Relaxed structures from a DFT study of a free-standing 1.14 nm thick (10-10) film of Cu2Al3 (P-3m1); 10 atomic layers, both faces Al-terminated

They can include metastable forms, forms that only their symmetry keeps from distorting, and reference structures, such as a clean host or a free molecule. Many lattices were held, and may come from another functional.

A film (10 Al and 6 Cu atoms), relaxed in PBEsol:
16
Lattice="4.0963 0 0 0 4.9895 0 0 0 25.6" pbc="T T F"
Al 2.048 4.911 7.354
Al 0 1.776 8.519
Cu 0 4.265 8.611
Cu 2.048 0.765 9.805
Al 2.048 3.23 9.776
Al 0 0.007 10.993
Al 2.048 1.768 12.166
Cu 2.048 4.223 12.218
Cu 0 0.767 13.382
Al 0 3.222 13.434
Al 2.048 4.983 14.607
Al 0 1.759 15.824
Cu 0 4.225 15.795
Cu 2.048 0.725 16.989
Al 2.048 3.213 17.081
Al 0 0.078 18.246

A film (10 Al and 6 Cu atoms), relaxed in r2SCAN:
16
Lattice="4.0963 0 0 0 4.9895 0 0 0 25.6" pbc="T T F"
Al 2.048 4.946 7.382
Al 0 1.775 8.547
Cu 0 4.263 8.609
Cu 2.048 0.791 9.815
Al 2.048 3.249 9.774
Al 0 0.011 10.999
Al 2.048 1.757 12.171
Cu 2.048 4.207 12.217
Cu 0 0.783 13.383
Al 0 3.233 13.429
Al 2.048 4.979 14.601
Al 0 1.74 15.826
Cu 0 4.198 15.785
Cu 2.048 0.726 16.991
Al 2.048 3.214 17.053
Al 0 0.043 18.218
